Q: What does rev-vdW-DF2 give for the neutral point defect V(Sb) (site 1 of 2) in HgGeSb2Te5 (space group P3m1, No. 156) (36-atom simulation cell, with respect to the elemental phases) (remark: doubtful)?
A: The ΔEf is 1.31 eV.